Relaxed structures from a DFT study of Si on P's site at the P core of the 30° Shockley partial in InP (F-43m)

They can include metastable forms and reference structures, such as a clean host or a free molecule. Learned potentials proposed many of the starting structures, and made any amorphous part.

The defect in the dipole's cell (In288P287Si, charge +1), relaxed in r2SCAN:
576
Lattice="22.3452 -20.4671 0.9988 21.172 20.4671 -0.9253 0 0 16.707" pbc="T T T"
P 13.008 9.783 -0.402
P 27.514 9.777 -0.253
In 15.435 10.624 -0.278
In 29.909 10.648 -0.339
P 15.467 13.192 -0.259
In 17.963 3.833 -0.15
P 17.898 6.387 -0.225
P 25.142 6.373 -0.188
In 20.313 7.226 -0.187
In 27.541 7.229 -0.245
P 20.288 9.782 -0.207
In 22.7 10.63 -0.201
P 22.704 13.186 -0.165
In 17.894 14.036 -0.179
In 25.112 14.042 -0.2
P 22.811 2.965 -0.099
In 25.207 3.822 -0.122
P 17.965 16.598 -0.092
P 25.145 16.594 -0.12
In 20.394 17.466 -0.066
In 22.942 0.413 0.038
P 13.53 -0.47 0.132
In 15.857 0.431 0.052
P 18.295 -3.83 0.21
In 20.699 -2.984 0.178
In 13.528 -3.017 0.299
In 27.993 -2.995 0.253
P 30.527 -7.238 0.4
P 32.97 -3.758 0.389
In 11.184 -6.561 0.491
In 32.946 -6.351 0.493
P 11.22 -4.065 0.485
P 8.742 -7.287 0.619
In 6.37 -2.989 0.719
In 35.415 -2.973 0.831
P 6.386 -0.429 0.868
In 4.062 0.46 1
P 42.938 -0.439 1.086
In 40.55 0.428 1.141
P 35.645 -0.42 1.234
P 4.404 3 1.245
In 6.858 3.836 1.306
P 6.918 6.395 1.427
In 35.962 3.919 1.503
P 35.979 6.454 1.551
In 9.362 7.192 1.615
P 9.974 -0.639 1.688
P 11.887 2.91 1.706
P 33.548 3.151 1.72
In 31.143 7.295 1.708
P 31.135 9.831 1.732
In 11.795 10.654 1.668
In 14.292 3.812 1.838
P 14.244 6.375 1.764
P 28.762 6.393 1.837
P 16.654 9.784 1.821
In 26.312 10.634 1.842
In 28.804 3.843 1.904
P 21.527 6.377 1.909
In 16.665 7.222 1.851
In 23.934 7.227 1.901
P 23.907 9.78 1.885
In 19.074 10.628 1.879
P 19.094 13.189 1.912
P 26.31 13.185 1.874
In 21.511 14.043 1.93
P 19.188 2.975 1.959
P 26.422 2.967 1.971
In 21.594 3.822 1.979
P 21.569 16.601 2.019
In 23.987 17.467 1.991
P 31.31 -0.456 2.079
P 24.181 -0.445 2.126
In 12.242 0.391 2.146
In 19.358 0.426 2.148
In 26.57 0.417 2.098
In 33.546 0.673 2.143
In 21.944 -16.618 2.24
P 16.966 -0.427 2.199
P 19.529 -17.483 2.282
P 22.008 -14.061 2.331
In 24.428 -13.212 2.34
In 21.996 -6.392 2.344
P 21.93 -3.838 2.27
In 17.098 -2.979 2.305
In 24.34 -2.997 2.282
In 17.216 -13.177 2.39
P 24.447 -10.652 2.373
P 17.206 -10.631 2.423
In 19.616 -9.787 2.374
In 26.868 -9.813 2.42
P 19.585 -7.234 2.359
P 26.858 -7.249 2.392
In 14.752 -6.396 2.449
P 14.708 -3.846 2.407
P 29.237 -3.842 2.372
In 31.66 -2.993 2.427
In 29.279 -6.409 2.469
In 9.978 -3.091 2.475
P 31.727 -10.693 2.565
In 12.38 -9.817 2.567
P 12.363 -7.278 2.613
P 34.164 -7.231 2.607
In 7.54 -6.426 2.712
In 36.6 -6.42 2.82
P 7.567 -3.881 2.768
In 7.847 0.41 2.804
P 36.66 -3.851 2.902
In 39.111 -3.02 3.003
P 2.954 -0.44 3.101
P 39.36 -0.465 3.219
In 0.573 0.434 3.151
In 37 0.413 3.295
P 8.128 2.924 3.377
P 37.115 2.976 3.553
In 10.588 3.71 3.731
P 10.584 6.3 3.727
In 34.782 7.28 3.659
In 32.343 4.005 3.814
P 32.351 6.52 3.799
In 12.999 7.198 3.834
P 13.006 9.778 3.775
In 29.928 10.663 3.833
In 27.551 7.246 3.928
P 27.527 9.796 3.922
In 15.431 10.625 3.9
P 15.458 13.194 3.921
P 15.526 2.966 3.968
P 30.018 2.983 3.985
In 17.948 3.813 4.029
P 17.888 6.373 3.952
P 25.154 6.38 3.987
In 20.304 7.221 3.99
P 20.288 9.78 3.969
In 22.701 10.634 3.975
P 22.718 13.193 4.009
In 17.885 14.032 4.003
In 25.13 14.055 3.975
P 22.819 2.969 4.075
In 25.213 3.827 4.053
P 17.946 16.594 4.097
P 25.194 16.614 4.055
In 20.373 17.458 4.115
P 27.736 -0.46 4.223
P 20.598 -0.437 4.223
In 15.669 0.42 4.245
In 22.986 0.419 4.21
In 30.095 0.423 4.163
P 23.126 -17.476 4.329
In 25.554 -16.616 4.336
In 18.345 -16.613 4.383
P 25.627 -14.057 4.434
In 20.809 -13.202 4.425
P 23.209 -7.243 4.44
P 18.323 -3.84 4.385
P 25.566 -3.849 4.389
In 20.721 -2.989 4.354
In 27.981 -3.008 4.435
P 13.239 -0.438 4.377
P 18.396 -14.057 4.466
In 28.054 -13.213 4.505
P 20.816 -10.645 4.461
P 28.088 -10.649 4.523
In 16.007 -9.79 4.523
In 23.232 -9.8 4.458
P 15.979 -7.245 4.518
In 18.381 -6.391 4.452
In 25.627 -6.408 4.469
In 13.479 -2.987 4.478
P 13.608 -10.655 4.621
In 30.517 -9.815 4.634
P 30.528 -7.236 4.576
P 32.983 -3.76 4.565
In 11.121 -6.358 4.671
In 32.949 -6.354 4.67
P 11.064 -3.777 4.69
P 8.737 -7.257 4.794
In 6.443 -2.997 4.896
In 35.443 -3.009 4.993
P 6.727 -0.437 4.995
In 4.289 0.423 5.132
P 42.871 -0.448 5.283
In 33.547 0.666 5.323
P 35.784 -0.469 5.386
In 40.494 0.433 5.351
P 4.443 2.98 5.408
In 6.888 3.808 5.459
P 6.931 6.374 5.587
In 35.976 3.915 5.655
P 35.984 6.45 5.732
In 9.365 7.191 5.785
In 11.795 10.654 5.844
P 11.839 2.879 5.92
P 33.57 3.127 5.858
P 14.23 6.352 5.946
In 31.139 7.304 5.909
P 31.134 9.84 5.915
In 14.27 3.783 6.031
P 28.759 6.399 6.013
In 16.655 7.208 6.027
P 16.65 9.773 5.995
In 26.31 10.628 6.018
P 19.191 2.974 6.131
P 26.419 2.968 6.149
In 28.798 3.849 6.058
P 21.527 6.376 6.083
In 23.934 7.225 6.073
P 23.904 9.778 6.061
In 19.072 10.621 6.054
P 19.097 13.182 6.085
P 26.302 13.178 6.057
In 21.514 14.041 6.102
P 31.437 -0.411 6.229
In 21.598 3.822 6.152
P 21.576 16.6 6.185
In 23.991 17.476 6.152
P 16.978 -0.438 6.293
P 24.17 -0.446 6.324
In 19.367 0.424 6.28
In 26.554 0.418 6.306
In 21.933 -16.613 6.423
P 19.516 -17.48 6.464
P 22.002 -14.057 6.509
In 24.42 -13.202 6.519
P 19.586 -7.235 6.545
In 21.996 -6.394 6.526
P 14.716 -3.858 6.538
P 21.93 -3.839 6.457
P 29.254 -3.828 6.546
In 17.105 -2.989 6.46
In 24.339 -2.998 6.464
In 17.219 -13.178 6.567
P 17.208 -10.631 6.608
P 24.446 -10.643 6.55
In 19.618 -9.787 6.556
In 26.868 -9.804 6.602
P 26.863 -7.24 6.569
In 14.762 -6.408 6.606
In 29.286 -6.398 6.645
In 31.675 -2.957 6.593
In 12.11 0.394 6.565
P 31.728 -10.695 6.739
In 12.38 -9.818 6.7
P 12.366 -7.278 6.698
P 34.162 -7.232 6.785
In 7.533 -6.447 6.903
In 9.934 -3.105 6.913
In 36.595 -6.415 7.005
P 7.53 -3.903 6.993
P 36.645 -3.845 7.101
In 39.092 -3.005 7.188
P 2.996 -0.429 7.186
In 7.682 0.438 7.226
In 0.606 0.434 7.269
P 39.276 -0.444 7.425
In 36.903 0.474 7.532
P 8.09 2.96 7.579
P 9.935 -0.633 7.747
P 37.099 3.014 7.741
In 34.771 7.293 7.832
In 10.564 3.731 7.941
P 10.575 6.315 7.907
In 32.351 3.912 7.97
P 32.364 6.455 7.968
In 12.996 7.202 8.013
P 13.007 9.78 7.951
In 29.91 10.649 8.014
P 15.556 2.971 8.144
P 17.895 6.385 8.128
In 27.542 7.232 8.108
P 20.286 9.78 8.146
P 27.515 9.781 8.101
In 15.434 10.621 8.075
P 15.466 13.189 8.094
P 30 3.002 8.155
In 17.966 3.831 8.202
In 25.208 3.824 8.231
P 25.143 6.375 8.165
In 20.312 7.225 8.166
In 22.699 10.628 8.153
P 22.702 13.184 8.188
In 17.893 14.034 8.174
In 25.11 14.037 8.155
P 25.133 16.59 8.236
In 30.184 0.467 8.289
P 22.812 2.966 8.253
P 17.963 16.597 8.26
In 20.391 17.465 8.286
P 20.546 -0.433 8.404
P 27.808 -0.443 8.385
In 15.86 0.436 8.397
In 22.944 0.414 8.392
P 23.139 -17.477 8.495
In 25.569 -16.619 8.497
In 20.704 -2.985 8.532
P 13.523 -0.482 8.5
In 18.342 -16.608 8.567
P 18.396 -14.054 8.646
P 25.632 -14.061 8.599
In 20.808 -13.2 8.605
P 20.821 -10.644 8.639
In 23.235 -9.798 8.638
P 23.217 -7.24 8.618
In 18.367 -6.386 8.63
In 25.633 -6.4 8.646
P 18.3 -3.832 8.565
P 25.578 -3.841 8.565
In 27.993 -2.995 8.607
In 28.063 -13.231 8.67
P 28.09 -10.662 8.695
In 15.992 -9.786 8.701
P 15.96 -7.236 8.701
P 32.97 -3.758 8.742
In 13.553 -3.036 8.651
P 13.582 -10.629 8.794
In 30.516 -9.818 8.808
P 30.526 -7.238 8.752
In 11.182 -6.565 8.837
In 32.945 -6.351 8.846
P 11.231 -4.054 8.846
P 8.741 -7.282 8.974
In 6.355 -3.008 9.092
In 35.414 -2.974 9.184
P 6.392 -0.445 9.223
In 4.06 0.463 9.345
P 42.932 -0.44 9.434
In 40.546 0.428 9.492
P 35.645 -0.42 9.588
P 4.41 2.999 9.598
In 6.869 3.822 9.665
P 6.922 6.383 9.776
In 35.961 3.919 9.857
P 35.979 6.454 9.905
P 9.974 -0.645 9.994
In 9.361 7.196 9.971
In 11.795 10.654 10.021
P 11.892 2.914 10.071
P 33.547 3.151 10.073
P 14.245 6.377 10.12
In 31.143 7.294 10.06
P 31.136 9.831 10.084
In 14.3 3.815 10.201
P 28.762 6.393 10.19
In 16.667 7.222 10.207
P 16.654 9.784 10.175
P 23.906 9.78 10.239
In 19.074 10.628 10.232
In 26.312 10.633 10.198
P 26.309 13.184 10.23
P 19.188 2.975 10.311
P 26.422 2.967 10.324
In 21.595 3.822 10.331
In 28.804 3.843 10.257
P 21.527 6.376 10.262
In 23.934 7.226 10.254
P 19.093 13.188 10.265
In 21.509 14.042 10.285
In 23.98 17.467 10.35
P 31.31 -0.456 10.433
P 21.565 16.6 10.371
P 16.957 -0.426 10.546
P 24.181 -0.445 10.48
In 12.248 0.4 10.511
In 19.353 0.425 10.497
In 26.57 0.417 10.452
In 33.545 0.673 10.497
P 19.528 -17.483 10.635
In 21.943 -16.617 10.593
P 21.931 -3.837 10.625
In 24.34 -2.996 10.636
P 22.006 -14.06 10.684
In 17.216 -13.177 10.745
In 24.426 -13.211 10.693
P 24.446 -10.651 10.727
In 19.616 -9.787 10.729
P 19.586 -7.234 10.715
P 26.857 -7.248 10.745
In 21.996 -6.392 10.698
P 29.238 -3.842 10.726
In 17.102 -2.979 10.657
P 17.207 -10.631 10.778
In 26.867 -9.811 10.773
In 14.755 -6.398 10.801
In 29.279 -6.409 10.822
P 14.712 -3.845 10.767
In 9.973 -3.113 10.838
In 31.66 -2.993 10.781
P 31.726 -10.692 10.917
In 12.381 -9.818 10.913
P 12.365 -7.279 10.956
P 34.164 -7.231 10.959
In 7.539 -6.431 11.075
P 7.561 -3.884 11.133
In 36.599 -6.42 11.173
In 7.813 0.419 11.169
P 36.66 -3.851 11.255
In 39.11 -3.02 11.356
P 2.947 -0.44 11.441
In 0.568 0.435 11.495
P 39.359 -0.465 11.572
In 37 0.413 11.649
P 8.143 2.925 11.736
P 37.115 2.977 11.907
In 34.781 7.282 12.012
In 10.608 3.724 12.11
P 10.584 6.312 12.079
P 13.008 9.783 12.128
In 32.343 4.005 12.168
P 32.351 6.52 12.152
In 13.002 7.205 12.191
In 29.927 10.658 12.187
P 15.534 2.971 12.325
P 30.018 2.983 12.338
P 17.891 6.375 12.307
P 25.152 6.378 12.341
In 20.306 7.222 12.343
In 27.55 7.243 12.281
P 20.288 9.781 12.322
P 27.526 9.791 12.276
In 15.432 10.628 12.254
In 22.701 10.634 12.329
P 15.458 13.197 12.274
In 25.127 14.055 12.333
P 22.817 2.968 12.428
In 17.953 3.816 12.383
In 25.212 3.825 12.407
P 22.716 13.192 12.363
In 17.886 14.034 12.356
P 25.191 16.613 12.409
In 30.095 0.423 12.517
P 17.946 16.595 12.451
In 20.373 17.46 12.47
P 27.736 -0.46 12.576
P 20.592 -0.437 12.574
In 15.661 0.423 12.597
In 22.982 0.419 12.562
P 23.126 -17.476 12.679
In 18.345 -16.612 12.737
In 25.553 -16.615 12.69
P 18.319 -3.838 12.741
P 25.566 -3.849 12.743
In 20.718 -2.989 12.708
P 13.236 -0.425 12.732
P 18.395 -14.056 12.82
P 25.627 -14.056 12.784
In 20.808 -13.202 12.779
P 20.816 -10.645 12.816
In 23.232 -9.8 12.812
P 23.209 -7.243 12.794
In 18.378 -6.389 12.806
In 25.627 -6.408 12.823
In 13.465 -2.978 12.832
In 27.981 -3.008 12.789
In 28.055 -13.213 12.853
P 28.088 -10.649 12.872
In 16.006 -9.788 12.878
P 15.977 -7.243 12.874
P 30.529 -7.235 12.929
P 32.983 -3.759 12.918
P 13.606 -10.652 12.972
In 30.518 -9.814 12.987
In 11.122 -6.367 13.018
In 32.95 -6.353 13.023
P 11.065 -3.801 13.036
P 8.737 -7.265 13.15
In 6.442 -2.994 13.272
In 35.443 -3.009 13.346
P 6.688 -0.432 13.341
In 4.269 0.428 13.478
P 42.873 -0.446 13.633
P 35.785 -0.468 13.74
In 40.496 0.433 13.703
In 33.548 0.667 13.679
P 4.438 2.983 13.76
In 6.883 3.816 13.816
P 6.931 6.383 13.933
In 35.975 3.917 14.009
P 35.982 6.453 14.086
In 9.367 7.194 14.142
P 33.57 3.128 14.212
In 11.796 10.656 14.198
P 11.87 2.907 14.262
P 14.242 6.371 14.3
In 31.138 7.303 14.263
P 16.655 9.783 14.349
P 31.133 9.837 14.269
In 14.278 3.804 14.385
In 28.797 3.848 14.412
P 21.526 6.374 14.437
P 28.758 6.397 14.367
In 16.663 7.22 14.382
In 23.933 7.221 14.427
P 23.9 9.773 14.414
In 19.076 10.626 14.408
In 26.306 10.62 14.372
P 19.099 13.186 14.439
P 26.295 13.166 14.411
P 19.192 2.974 14.486
P 26.418 2.967 14.503
In 21.597 3.82 14.506
In 21.515 14.044 14.457
P 21.577 16.602 14.539
In 23.993 17.478 14.508
P 16.974 -0.434 14.645
P 31.437 -0.411 14.583
In 19.362 0.423 14.632
P 24.166 -0.446 14.676
In 26.551 0.417 14.659
P 19.517 -17.48 14.817
In 21.933 -16.613 14.775
P 21.928 -3.838 14.811
In 17.092 -2.985 14.814
In 24.337 -2.998 14.817
P 22.003 -14.057 14.862
In 17.218 -13.177 14.921
In 24.422 -13.202 14.872
P 24.447 -10.643 14.903
In 19.616 -9.786 14.91
P 19.583 -7.234 14.899
P 26.864 -7.241 14.922
In 21.994 -6.393 14.879
P 14.703 -3.85 14.894
P 29.255 -3.828 14.9
In 31.676 -2.957 14.947
In 12.03 0.389 14.901
P 17.206 -10.629 14.962
In 26.87 -9.805 14.954
In 14.754 -6.398 14.959
In 29.287 -6.398 14.999
P 31.729 -10.692 15.092
In 12.379 -9.817 15.054
P 12.362 -7.279 15.053
P 34.163 -7.229 15.139
In 9.938 -3.049 15.25
In 7.524 -6.453 15.258
P 7.542 -3.926 15.343
In 36.596 -6.413 15.359
P 36.647 -3.843 15.455
In 39.093 -3.004 15.543
P 2.994 -0.427 15.543
In 0.607 0.434 15.623
In 7.704 0.441 15.563
P 39.28 -0.443 15.779
In 36.906 0.474 15.885
P 8.066 2.985 15.934
Si 9.933 -0.614 16.067
P 37.1 3.015 16.094
In 34.77 7.296 16.188
In 10.551 3.721 16.27
In 32.351 3.913 16.324
P 10.576 6.313 16.26
P 32.364 6.455 16.322
In 12.994 7.205 16.364
P 15.559 2.971 16.496
P 30 3.002 16.509
In 30.184 0.467 16.642
P 27.807 -0.443 16.738
P 23.138 -17.477 16.847
P 20.543 -0.433 16.757
In 18.344 -16.608 16.92
In 25.567 -16.619 16.851
P 25.578 -3.842 16.918
P 18.397 -14.054 16.999
P 25.633 -14.06 16.952
In 20.81 -13.201 16.959
In 28.065 -13.23 17.022
P 28.091 -10.66 17.048
P 20.821 -10.645 16.992
In 23.236 -9.799 16.991
P 23.217 -7.241 16.97
In 18.362 -6.384 16.984
In 25.633 -6.401 16.999
In 15.989 -9.783 17.055
P 15.955 -7.232 17.053
P 13.579 -10.626 17.15
In 30.518 -9.818 17.163
